ordered InP<sub>0.375</sub>As<sub>0.625</sub> (space group P2, monoclinic); PBEsol; formation energy per atom: -0.20 eV atom⁻¹
Sc<sub>2</sub>GeHfO<sub>7</sub> (space group Cm, monoclinic); r²SCAN; hole effective mass (harmonic mean over directions): 3.163 m₀
barium strontium iridium oxide (BaSrIrO<sub>4</sub>) (space group I4mm, tetragonal), applied [100]–[001] shear of +1.5%; revPBE; calculated E<sub>gap</sub>: 0.00 eV
HfSi<sub>4</sub>C<sub>5</sub> (space group P3m1, trigonal); PBEsol; calculated lowest direct band-gap energy E<sub>dir</sub>: 1.333 eV
vanadium silver fluoride (V<sub>2</sub>AgF<sub>8</sub>) (space group P2<sub>1</sub>/c, monoclinic); PBE+U; formation energy per atom: -2.73 eV atom⁻¹
TlCsFBr (space group P4mm, tetragonal); PET-MAD-S 1.6 (machine-learned potential); incompressibility: 15 GPa
Hf2Ta3N5 (space group R-3m), on the lattice of Hf2W3N5; PBEsol; average nearest-neighbor distance ⟨d<sub>NN</sub>⟩: 2.192 Å; ⟨d<sub>NN</sub>⟩ (Ta site, 6-fold coordination): 2.183 Å
ε-TaN (space group P-62m, hexagonal), (0001)-plane biaxial strain: -2%; revTPSS; density of states within about 0.2 eV of the Fermi energy: 0.092 states/eV per atom; E<sub>strain</sub>: 20.00 meV atom⁻¹; average in-plane stress (tensile positive): -14.29 GPa
Sc2PtGa (space group Fm-3m); PET-OMAD-S (machine-learned potential) (remark: without LO-TO splitting); maximum zone-center phonon frequency (no LO-TO splitting): 231 cm⁻¹
Ti₄BNS₂ (space group P3̄m1, no. 164); PET-OMat-S (machine-learned potential); lowest optical phonon frequency at Γ (imaginary shown as negative): 142.2 cm⁻¹
PbGe<sub>3</sub>Si<sub>2</sub>N<sub>8</sub> (space group C2, monoclinic); mBJ; electron band mass: 0.31 m₀
ordered Mg<sub>0.5</sub>Zn<sub>0.5</sub>O (space group P-6m2, hexagonal), (10-10)-plane biaxial strain: -1%; rigid-ion Morse (force field); atomic volume: 10.9 Å3/atom